Calculated properties

Within r²SCAN, the point defect Ta_Y in YAlO₃ perovskite (substituted fraction x = 1/8) is found to have a substitution energy of 6.72 eV.
The (110) facet of Mg-Y-Ru compound Mg₃Y₄Ru₂ (P2/m) (d_slab = 13.6 Å) was studied in SG4, where its work function equals 3.12 eV.
Within r²SCAN, the point defect Cl_C in α-Ta₂C (P3̄m1) (25% Cl-doped) is found to have a lattice constant a of 3.190 Å, a lattice constant c of 4.952 Å, a mean distance from the doped site to its 6 nearest neighbours of 2.357 Å and a change in volume per atom of 5.351 %.
Within GGA-PBEsol, ZrNiCuAl (P-6m2) is found to have an elastic constant C33 of 255.8 GPa, an elastic constant C44 of 59.25 GPa, a Poisson's ratio (Hill average) of 0.299, a longitudinal speed of sound in a polycrystal of 5.987 km/s, a transverse speed of sound in a polycrystal of 3.205 km/s and an elastic Debye temperature of 435.7 K.
Within WC, the (010) facet of Ba-Pt-In-Sn compound BaPt₂InSn (P2₁/m) (d_slab = 9.3 Å) is found to have a density of states within about 0.2 eV of the Fermi level of 0.531 states/eV per atom.
Within r2SCAN+rVV10, Nb substituting for Mo (site 2 of 2) in TaMo2ReSe8 (Pmm2) (1 in 4) is found to have a density of states within about 0.4 eV of the Fermi level of 0.314 states/eV per atom, a spin polarisation near the Fermi level of 9.77 %, a net spin moment of the cell of 0.357 μB and a largest spin moment on one atom of 0.190 μB.
Within GGA-PBEsol, the point defect Zn_In in Sr-Au-In compound SrAu₂In (R3̄m) (substituted fraction x = 1/8) is found to have a density of states within about 0.4 eV of the Fermi level of 0.454 states/eV per atom.
A neutral V vacancy (next to 8 V) in V3Ir (Fm-3m) (32-atom cell) was studied in HSE, where its density of states within about 0.4 eV of the Fermi level equals 0.446 states/eV per atom.